{"compound": "O32Ti13Zn6", "space_group": "P2/m", "method": "DFT-HSE06", "magnetic moment per atom [μB/atom]": 0.0}
{"compound": "Ca3O13Sr2V3", "space_group": "P6_3/m", "method": "r2SCAN+U", "ρ [g/cm3]": 3.63, "decomposition energy (negative if stable) [meV per atom]": 25}
{"compound": "Ba2FN3O", "space_group": "C2/c", "method": "DFT-HSE06", "theoretical Eg (direct) [eV]": 5.12}
{"compound": "Nd2SeS2", "space_group": "Pnma", "method": "DFT-HSE06", "remark": "4f levels left out", "theoretical Eg (direct) [eV]": 1.16, "theoretical SOC-corrected band gap [eV]": 1.11}
{"compound": "Hf12N18Ra5", "space_group": "P-31m", "system": "(0001) facet", "method": "DFT-r2SCAN", "surface energy σ [J/m2]": 1.4}
{"compound": "AgCO3", "space_group": "Cmcm", "system": "(010) facet", "method": "DFT-r2SCAN", "surface energy σ [J/m2]": 0.1}
{"compound": "AlCsGeO4", "space_group": "P2_1", "method": "DFT-HSE06", "theoretical Eg (direct) [eV]": 5.55, "theoretical SOC-corrected band gap [eV]": 5.55}
{"compound": "BaH2S4", "space_group": "P21", "method": "rev-vdW-DF2", "volume [A^3/atom]": 20}